Calculated properties

When Sn2InTaO6 [P4/mmm] is calculated with GGA-PBE, the CBM effective mass is 0.26 m0. When Ru2Ni [P4/nmm] is calculated with MACE-MPA-0 (machine-learned potential), the isotropic shear modulus μ (Hill approximation) is 149.0 GPa, the modulus of elasticity (Hill average) is 378.2 GPa, the ν_VRH is 0.269, the polycrystalline longitudinal sound velocity is 6.534 km s⁻¹, the transverse elastic wave velocity in the polycrystal is 3.674 km s⁻¹ and the elastic Debye temperature θ_D is 516.6 K. When LiGa2 [P6/mmm] is calculated with PET-MAD-S 1.6 (machine-learned potential), the mean atomic volume is 17 Å^3/atom. When a 2D sheet of MnBi2S4 is calculated with HSEsol, the magnetization M is 0.7 μ_B/atom.